First-principles data

| crystal | symmetry | system | functional | remark | result |
|---|---|---|---|---|---|
| diamond cubic Si | Fd-3m | In on Si's site next to interstitial Si, charge 0, spin 1/2, about Cs symmetry, nucleus: Si with 4 Si at 2.36 to 2.37 Å, 4.72 Å from the atom with the most spin | HSE06 hybrid DFT | probably depends on the cell's size; the isotropic part lacks core polarization | ²⁹Si principal hyperfine coupling constant (smallest in magnitude) -81.2 MHz; intermediate-magnitude principal value of the ²⁹Si hyperfine tensor -81.5 MHz; ²⁹Si principal hyperfine coupling constant of largest magnitude -87.2 MHz |
| hydroxyl-terminated α-Al2O3(0001) (15.3 μ-OH/nm²) | - | band of the umbrella of CH3 bonded to Si (3 modes per cell) at the reacting site after the step O-H* + SiMe3Cl → O-SiMe3* + HCl, 1.4 nm² cell | rev-vdW-DF2 | such values missed their lab check in r2SCAN+rVV10; the product may have lower forms | intensity-weighted band centre (harmonic) 1217 cm-1 |
| orthorhombic lutetium monosilicide | Cmcm, No. 63 | off-center Si_Lu | RPBE + dilute-defect thermodynamics | not checked against measurements | E_f,eff (low T, stoichiometric composition) 2.46 eV |
| dissociation of gaseous HfClBr⁺ into HfCl and Br⁺ | - | - | ωB97M-V//ωB97X-D3(BJ) | not checked against measurements; includes a large, rough spin-orbit shift | fragmentation energy at 0 K 8.58 eV |
| dissociation step *Al(C2H5)2Br → *Al(C2H5)Br + *C2H5 on the (111) facet of Al3Sc terminated by both Al and Sc | - | - | r2SCAN+rVV10//rev-vdW-DF2 | this method puts whole depositions too far uphill | surface reaction energy ΔE, each adsorbate in its own cell -0.20 eV |
| antipolar Pbca phase of HfO2 with 12.5% cation-site Al and 6.25% anion-site F substitution | - | stress-free, one quasi-random Hf28Al4O60F4 cell | DFT (PBEsol) | not checked against measurements | calculated band gap (counting any defect levels) 4.14 eV |
| gas-phase dissociation MnMe(CO)4 → MnMe(CO)3 + CO | - | - | PBE0-D3(BJ)//ωB97X-D3(BJ) | not checked against measurements; a ground state's spin is unsure | BDE at 0 K 1.48 eV |
| substitutional N on the O site in amorphous Ga-Zn-O (Ga:Zn = 2:1) | - | at an O site originally bonded to Ga at 1.85 Å, Ga at 2.03 Å, Zn at 2.12 Å, Zn at 2.15 Å | r2SCAN meta-GGA | a learned potential made the glass; not checked against measurements, and a related check on crystals missed; the RPA puts such levels lower in energy; one site in one model; includes a lasting rearrangement of the glass | (+1/−1) CTL below the CBM 0.98 eV |